Computed values

Calculations on an O atom (bonded to 3 Ga; 2.70 Å from the defect) at interstitial H (charge -1; as H on metal; nearest metals Ga at 1.6 Å, Zn at 1.8 Å, Ga at 3.0 Å, Ga at 3.1 Å and Ga at 3.2 Å) in amorphous gallium-zinc oxide (2:1 Ga:Zn) with r²SCAN (remark: not checked against measurements; a learned potential made the glass; usually not the lowest form at this charge; includes a lasting rearrangement of the glass; without the cell's charged background, about 0.2 eV higher per unit of positive charge; with the core hole its sign may differ) yield an initial-state O 1s binding-energy shift (relative to its element's mean in the defect-free film) of 0.51 eV and an initial-state O 1s binding-energy shift (relative to the same atom without the defect) of 0.36 eV.